Calculated properties

Compound  Symmetry  System  Method  Remark  Result
Rh2NiIn3  P-3m1  (10-10) surface, 7.8 Å film  PET-OMat-S (machine-learned potential)  -  surface formation energy 1.07 J m⁻²
In3PAs2  P-3m1  (10-10) surface, 3.4 Å film  DFT-r2SCAN  -  ⟨d_NN⟩ 2.564 Å; geometric slab thickness excluding atomic radii 3.062 Å; shortest nearest-neighbor distance 2.523 Å
W6PCl17  Imm2  neutral Cl interstitial, 24-atom cell, from the pure elements  SevenNet-l3i5 (machine-learned potential)  doubtful: it includes the strain energy of another functional's geometry  E_f 0.92 eV
CuRhCa3  P2_1/m  -  DFT-r2SCAN  -  formation enthalpy -0.24 eV per atom
C15 Cr2Nb  -  As at the Cr position, site fraction 1/16  DFT-r2SCAN  -  a 6.907 Å; ⟨d_NN⟩ (dopant site, 6-fold coordination) 2.514 Å; change in cell volume per atom 0.395 %
ZrSrSe3  Pnma  (010) facet, 3.9 Å thick layer  r2SCAN+D3(BJ)  -  electron affinity (EA) 4.43 eV
Sc2Pd2Ge  C2/c  (100) surface, 8.5 Å film  AM05  -  work function φ 2.70 eV
GeSi5C5Sn  P2  -  DFT-r2SCAN  -  a 4.683 Å; b 4.676 Å; length of lattice vector c 7.329 Å